Al-site Mo at the [1-10] symmetric tilt Σ3 (111) grain boundary in CsCl-type RhAl, areal solute density 1/0.61 nm⁻² / DFT (r2SCAN) (remark: not checked against measurements; the fracture surfaces are metastable) / Rice-Wang change in the work of separation per solute atom (negative if embrittling) (solute at its most stable site on either fracture surface): -1.44 eV / change in the work of separation per area (solute at its most stable site on either fracture surface): -0.38 J/m² / free-surface segregation energy from a substitutional site in bulk RhAl (negative if bound) (solute at its most stable site on either fracture surface): -1.70 eV
aqueous reaction HOCl + H16Si10 (SMILES [SiH2]1[SiH]2[SiH2][SiH]3[SiH2][SiH]1[SiH2][SiH]([SiH2]2)[SiH2]3) → HCl + H16OSi10 (SMILES O[Si]12[SiH2][SiH]3[SiH2][SiH]([SiH2][SiH]([SiH2]3)[SiH2]1)[SiH2]2), 1 molar in pure water, molecules treated as undissociated, explicit solvent omitted / ωB97M-V/C-PCM//B3LYP-D4 (remark: checked against only a few measurements) / Gibbs energy of reaction at 25 °C: -310.3 kJ/mol
Si2Cl6* → 2 SiCl3* on Si-terminated tetragonal MoSi2(112) with 4.8 Br/nm² preadsorbed, slab area 1.24 × 10⁻¹⁴ cm² per cell / harmonic transition-state theory on RPBE//rev-vdW-DF2 (remark: the surface itself rearranges; the layer rearranges into a higher form than its reference, and a lower one may exist; the barrier may be too low, as DFT didn't follow the whole path; DFT didn't follow the whole path; may be too fast, as any rise to the separated fragments isn't counted) / log10 of the reaction probability per collision from the gas (300 °C, if the layer doesn't block it): -48.5
clean Ag(111), ordered monolayer of the sulfonic acid C12H26O3S (R-SO3H → RSO3* + ½ H2, R = dodecyl), grafting density 3.47 molecules/nm², 1 per simulation cell / rev-vdW-DF2 (remark: not checked against measurements) / reaction energy per molecule (from the uncoated surface and the gas, negative if favourable): -1.70 eV / reaction energy per area (from the uncoated surface and the gas, negative if favourable): -5.9 eV/nm² / work function of the uncoated surface: 4.81 eV